FeSi-type RuSi [P2<sub>1</sub>3, #198], Mo in an interstitial position (Mo<sub>i</sub>) by DD-RSH-CAM (remark: a lower state may be missing; a further charge may be stable; a charge may not be stable; this method missed its lab check) -> highest stable charge 3 e
wurtzite AlN with B on 12.5% of the cation sites and La on 12.5% of the cation sites, stress-free, one quasi-random Al36B6La6N48 cell by r²SCAN+rVV10 -> longitudinal sound speed along c at open circuit 8.91 km/s
CH<sub>2</sub>CHO* on Mo(321) by rev-vdW-DF2 -> shortest bond from adsorbate C to surface Mo 2.27 Å, shortest bond from adsorbate O to surface Mo 2.12 Å, longest C-H bond length within the adsorbate 1.13 Å, C-C bond length within the adsorbate 1.46 Å, C-O bond length within the adsorbate 1.40 Å
SiBCN (amorphous, 8 at% H, model formula Si<sub>28</sub>B<sub>24</sub>N<sub>54</sub>C<sub>8</sub>H<sub>10</sub>), reaction Si-N + NH3 → Si-NH2 + H-N of one molecule with one Si-N bond, mean over 3 typical bonds by PBE0-D3(BJ) on r²SCAN+rVV10 geometries (remark: the same calculation in r2SCAN+rVV10 missed its lab check on reaction energies; the glass is a bond-switching model; this glass's gap and easiest reactions may be those of defects; many such bonds gave no path; at some sites the attacked bond doesn't fully break; at some sites the search may have missed a lower form) -> reaction energy (from the free gas and the empty glass, negative if favourable) 2.47 eV
gaseous Ta(NEtMe), name: (ethylmethylamido)tantalum by r²SCAN-D4//ωB97X-D3(BJ) (remark: not checked against measurements) -> vertical electron affinity 0.17 eV, adiabatic electron affinity 0.22 eV, anion vertical detachment energy 0.29 eV
gaseous PbBr2, name: lead dibromide by CCSD(T)//ωB97X-D3(BJ) (remark: not checked against measurements) -> vertical ionization energy 9.77 eV, adiabatic ionization energy 9.39 eV, vertical electron affinity 1.61 eV, adiabatic electron affinity 1.87 eV, anion vertical detachment energy 1.99 eV
one H trapped in an O vacancy in amorphous InGaZnO<sub>4</sub>, charge 0, with H bonded to Zn at 1.64 Å, In at 1.98 Å, and 2.70 Å from the nearest O by r²SCAN (remark: a learned potential made the glass) -> Bader charge of H -0.49 e
reactant complex (RC) for the abstraction WOCl<sub>4</sub>(g) + SiH<sub>3</sub>(g) → WOCl<sub>3</sub>(g) + SiH<sub>3</sub>Cl(g), doublet by ωB97M-V//ωB97X-D3(BJ) (remark: not checked against measurements; strong spin-orbit coupling is left out) -> enthalpy at 298 K relative to the separated reactants -12.4 kJ/mol
CH<sub>3</sub>CH<sub>2</sub>C* → CH<sub>3</sub>CHC* + H* on Al/Sc-terminated Al<sub>3</sub>Sc(111) by rev-vdW-DF2 (remark: this method missed its lab check) -> activation barrier from the adsorbed reactant 0.49 eV
gaseous TiF4(OH2)⁺, doublet, in loosely held pieces, cation of: aquatetrafluorotitanium by ωB97X-D3(BJ) (remark: DFT may falsely share the charge between the ion's pieces) -> shortest Ti-F distance 1.712 Å, Ti-O distance 4.213 Å
gas-phase dissociative electron attachment e⁻ + MoCp(CO)2(NO) → Mo(CO)2(NO)⁻ + Cp by ωB97M-V//ωB97X-D3(BJ) (remark: not checked against measurements) -> thermochemical threshold energy at 0 K 3.54 eV
coherent epitaxial Fe film on Rh(110) by r²SCAN+rVV10 -> biaxial misfit strain (positive if stretched) (against fcc (110) at the same volume per atom) 5.3 %